First-principles data

bare GaP(110) surface, etch step *Ga + *PH2 + HBr(g) → *Ga-Br + PH3(g) (HBr turning PH2 into PH3; once the site has reacted with 2 HBr), 1.25 nm² cell / r²SCAN+rVV10 / ZPVE correction to the adsorption energy before reaction 0.03 eV / zero-point correction to ΔE_r, non-interacting reactants to non-interacting products 0.00 eV